## aminated monoclinic HfO2(001), with 3.8 bridging NH2 and 3.8 bridging OH per nm², recoil ejection of NH2 from the surface, kick along the outward normal to the group NH2 as a whole, which has 2 N-Hf bonds to the surface and whose N lies 0.82 Å below the highest atom, 1.06 nm² cell at 0 K
r2SCAN results
mean length of its N-Hf bonds to the surface (before the kick): 2.25 Å
mean N-H bond length within the group (before the kick): 1.02 Å
net Bader charge on the group before the kick: -0.58 e
pre-kick Bader charge of the kicked N: -1.41 e
mean Bader charge ⟨q_Hf⟩ of its bonding partners before the recoil: 2.58 e